- interstitial C at the asymmetric 52.2° grain boundary (3 -4 0)/(2 -11 10) (Σ75) in bcc W, site ranked 70 of 135 from the most stable by a learned potential, 0.66 solute atoms per nm²: RPBE (remark: not checked against measurements) solute energy relative to that at its most favourable site in bulk W (negative values indicate a segregation tendency) -1.42 eV